DFT results

- TiIr (P4/mmm), -1.6% uniaxial strain along [110]: PBEsol density of states within about 0.2 eV of the Fermi level 0.975 states/eV per atom, mean Fermi velocity 4.355 10⁵ m/s, energy relative to the unstrained cell 2.493 meV/atom, uniaxial stress, positive in tension -3.236 GPa
- intermetallic LaCu5 (F-43m): LDA+SOC volume 14.3 Å³ per atom
- intermetallic V2Fe3Co (P63/mmc): PBEsol formation energy -0.11 eV per atom
- Co4Fe3Ni (P-4m2), at 12 GPa: PBEsol density of states within about 0.2 eV of the Fermi level 1.162 states/eV per atom, spin polarisation near the Fermi level -34.48 %, largest spin moment on one atom 2.396 μB, orbital moment of the most magnetic element 0.048 μB
- calcium manganese oxide CaMnO2 (P4/mmm), +−+− spin arrangement: PBEsol magnetic moment 0.00 μB per atom
- LiBa2O2F (R-3m): DD-r2SCANH calculated band gap 5.76 eV
- aluminum ruthenium oxide AlRuO3 (Pm-3m): PBEsol (remark: doubtful) reflectance at 589 nm 59.88 %, refractive index at 589 nm 1.271, extinction coefficient at 589 nm 2.741
- intermetallic MgIrRhAl (F-43m): WC density of states within about 0.2 eV of the Fermi level 0.263 states/eV per atom, mean Fermi velocity 9.431 10⁵ m/s